DFT results

MACE-MPA-0 (machine-learned potential) gives monoclinic Li2SeO3 (Cc, No. 9) a V/N of 12 Å3/atom.
optB88-vdW gives cubic zirconium niobium carbide Zr3NbC4 (Pm-3m, No. 221) a mean density of states in a window of roughly ±0.2 eV centred on EF of 0.232 states/eV per atom.
PBEsol gives rhombohedral manganese sulfide MnS (R-3m, No. 166) ((0001) biaxial strain, ε = +1.2%) a net magnetic moment μ of 0.0 μB/atom.
HSE06@PBE predicts that PbSiO4 (I-4) has a calculated bandgap of 3.4 eV.
vdW-DF-C09 predicts that orthorhombic lanthanum gold lead silicide La2AuPb3Si3 (Amm2, No. 38) (under 1 GPa pressure) has a mean density of states in a window of roughly ±0.2 eV centred on EF of 0.563 states/eV per atom.
LDA predicts that tetragonal PbTiO3 ((001) biaxial strain, ε = +2%) has a calculated Eg (direct) of 1.660 eV.
PBE gives InYAl2N4 (Pm) a harmonic average of the effective mass of holes over crystal directions of 1.365 m₀.
LDA gives a sheet of BiSbTe3 a mean 2D Young's modulus of 59.99 N/m.
revPBE gives tetragonal GeSn2N4 (I-42d, No. 122) (under 16 GPa pressure) a calculated bandgap of 1.4 eV.
rev-vdW-DF2 gives trigonal tantalum tungsten molybdenum telluride TaWMo2Te8 (P3m1, No. 156) a density of 8.473 g/cm3, a mean nearest-neighbour distance of 2.751 Å, a lattice parameter along the a axis of 3.569 Å and a ⟨dNN⟩ (Te site, 3-fold coordination) of 2.751 Å.
PBE predicts that hexagonal Na4NI (P-6m2, No. 187) has a V/N of 26 Å3/atom.
PBE predicts that rhombohedral potassium zinc phosphide K4ZnP2 (R-3m, No. 166) (remark: doubtful) has a harmonic average of the effective mass of holes over crystal directions of 2.516 m₀.